Calculations on hexagonal Pd$_3$Mg$_2$Sc$_3$ [P6$_3$/mcm] with r2SCAN yield a formation energy of -0.7 eV per atom.
Calculations on tetragonal Au$_4$Ag$_2$Sr [I4/mmm] with r2SCAN yield a bulk modulus of 94 GPa.
Calculations on cubic Sc$_3$AsTe$_3$ [I4$_1$32] (temperature: 300) with r2SCAN (remark: without scattering by electrons) yield a lattice thermal conductivity in its best direction at 300 K by the Boltzmann equation in r2SCAN of 3.74 W/(m K), a mean lattice thermal conductivity with one isotope of each element at 300 K by the Boltzmann equation in r2SCAN of 3.78 W/(m K), a lattice thermal conductivity along a at 300 K by the Boltzmann equation in r2SCAN of 3.74 W/(m K), a lattice thermal conductivity along b at 300 K by the Boltzmann equation in r2SCAN of 3.74 W/(m K) and a lattice thermal conductivity along c at 300 K by the Boltzmann equation in r2SCAN of 3.74 W/(m K).
Calculations on La2ZnBi4 [P-4m2] with r2SCAN yield a volume of 31 Å³ per atom.
With r2SCAN, with HSE06's ε∞, we obtain for tetragonal V$_4$SrO$_9$ [P4/n] a static dielectric constant of 7.
With r2SCAN+U, we obtain for PrCrTeO6 [P-31c] (remark: without scattering by spins) a lattice thermal conductivity along a at 300 K by the Boltzmann equation in r2SCAN+U of 8.21 W/(m K), a lattice thermal conductivity along b at 300 K by the Boltzmann equation in r2SCAN+U of 8.21 W/(m K), a lattice thermal conductivity along c at 300 K by the Boltzmann equation in r2SCAN+U of 6.71 W/(m K), a lattice thermal conductivity in its best direction at 300 K by the Boltzmann equation in r2SCAN+U of 8.21 W/(m K) and a mean lattice thermal conductivity with one isotope of each element at 300 K by the Boltzmann equation in r2SCAN+U of 7.76 W/(m K).
Calculations on trigonal Ta$_2$Ca$_4$O$_9$ [P$\bar{3}$c1] with a calculation of effective masses (r2SCAN on HSE06's structure, without spin-orbit coupling) (remark: or more) yield a hole mass in the heaviest direction of 50 mₑ.
Calculations on CaVSi2O6 [C2/c] with r2SCAN+U+rVV10 yield a density of 3.61 g/cm³ and an energy above competing phases of -15 meV/atom.
With r2SCAN, we obtain for the (311) surface of Hf6Co16Si7 [Fm-3m] a surface energy of 2.8 J/m².
Calculations on triclinic TiMg$_4$N$_4$ [P$\bar{1}$] with r2SCAN yield a shear modulus of 76 GPa and a Young's modulus of 190 GPa.
Calculations on the (110) monoclinic Zn(IO$_3$)$_2$·H$_2$O surface [P2$_1$/c] with r2SCAN (remark: perhaps lowered by a distortion) yield a surface energy of 0.3 J/m².
With HSE06, we obtain for HfPtSn [F-43m] an assured density-of-states mass of the holes in HSE06 of 1.33 mₑ.
Calculations on orthorhombic Y$_3$GeTe$_2$ [Immm] with r2SCAN+rVV10 yield a formation energy of -1.5 eV per atom.
With r2SCAN, we obtain for tetragonal AlAgBr$_4$ [P$\bar{4}$2c] a density of 3.68 g/cm³, an energy above competing phases of -40 meV/atom and a cohesive energy of 2.99 eV/atom.
With r2SCAN, we obtain for orthorhombic GaLaOSe$_2$ [Pca2$_1$] a calculated least direct gap of 2.07 eV.
Calculations on tetragonal BeCu$_2$GeS$_4$ [I$\bar{4}$2m] with r2SCAN yield a lattice thermal conductivity along a at 300 K by the Boltzmann equation in r2SCAN of 9.48 W/(m K), a lattice thermal conductivity along b at 300 K by the Boltzmann equation in r2SCAN of 9.48 W/(m K), a lattice thermal conductivity along c at 300 K by the Boltzmann equation in r2SCAN of 8.62 W/(m K), a free path beyond which half of the heat is carried at 300 K by the Boltzmann equation in r2SCAN of 127.2 nm, a mean lattice thermal conductivity with one isotope of each element at 300 K by the Boltzmann equation in r2SCAN of 9.33 W/(m K) and a share of the heat-carrying phonons' scattering that is by four-phonon collisions at 300 K by the Boltzmann equation in r2SCAN of 11.5 %.